DFT results

formula; system; functional; remark; result
OH-covered monoclinic HfO2(-111) (2.3 terminal OH nm⁻², 2.3 bridging OH nm⁻²); those unreacted O-H bonds that were held in place (3 per cell) around the step O-H* + SiH3(NSi2H6) → O-SiH3* + disilazane, A_cell = 1.3 nm²; finite-field PBEsol; "not checked against measurements; the product may have lower forms; each bond is taken as a local mode"; ΣI_IR of their stretches (after the step, E ∥ surface normal) 59 km/mol
hydroxylated α-cristobalite SiO2(101) (single silanols, 4.9 OH/nm²); those unreacted O-H bonds that were held in place (1 per cell) around the step O-H* + MoOCl4 → O-MoOCl3* + HCl, A_cell = 1.6 nm²; finite-field PBEsol; "not checked against measurements; the product may have lower forms; each bond is taken as a local mode"; ΣI_IR of their stretches (after the step, E ∥ surface normal) 2 km/mol
OH/H-terminated GaAs(110) (one OH on each surface Ga, one H on each surface As); those unreacted As-H bonds that were held in place (6 per cell) around the step O-H* + MoO2Cl2 → O-MoO2Cl* + HCl, A_cell = 1.4 nm²; finite-field PBEsol; "not checked against measurements; the product may have lower forms; each bond is taken as a local mode"; ΣI_IR of their stretches (after the step, E ∥ surface normal) 4 km/mol
β-Si3N4(0001) functionalized with NH2 at 6.0/nm² and NH at 6.0/nm²; those unreacted N-H bonds that were held in place (16 per cell) around the step N-H* + HfCl4 → N-HfCl3* + HCl, A_cell = 1.5 nm²; finite-field PBEsol; "not checked against measurements; each bond is taken as a local mode"; sum of the infrared intensities of their stretching vibrations before the step, for light polarized along the surface normal 164 km/mol
Si0.5Ge0.5(100), with OH on each dimer's Si and H on its Ge, on alternate sides of the row; those unreacted Ge-H bonds that were held in place (2 per cell) around the step O-H* + SiMe3(NMe2) → O-SiMe3* + HNMe2, A_cell = 1.2 nm²; finite-field PBEsol; "not checked against measurements; one random arrangement of the alloy; the product may have lower forms; each bond is taken as a local mode"; ΣI_IR of their stretches (after the step, E ∥ surface normal) 54 km/mol
a-InGaZnO4 (6.9 OH/nm²); those unreacted O-H bonds that were held in place (4 per cell) around the step O-SiH3* + H2O → O-SiH2(OH)* + H2 (earlier: SiH3(NiPr2) binds at O-H and loses NiPr2 as HNiPr2), A_cell = 1.2 nm²; finite-field PBEsol; "not checked against measurements; one small patch, and a learned potential made the glass; the product may have lower forms; each bond is taken as a local mode"; ΣI_IR of their stretches (after the step, E ∥ surface normal) 79 km/mol